DFT results

non-crystalline SiO₂ carrying 4.1 Si-CH₃ moieties per nm², etch step (*O)2Si(CH3)2 + HF(g) → (*O)2SiF(CH3) + CH4(g) (HF replacing CH3), cleavage of the 1.84 Å bond of the Si initially coordinated by O at 1.64 and 1.65 Å and C at 1.84 and 1.85 Å, cell area 1.45 nm² / HSE06-D3(BJ)//r2SCAN+rVV10 (remark: may include the release of crowding strain; one patch of a glass that a learned potential made; one site of one small amorphous model) / calculated post-step slab gap (thin slab, incl. surface states, free of gaseous products): 7.39 eV / highest occupied orbital energy ε_HOMO of the slab relative to E_vac (post-step, any volatile product removed): -8.39 eV / slab LUMO energy vs. vacuum after reaction, with any gas-phase product removed: -1.00 eV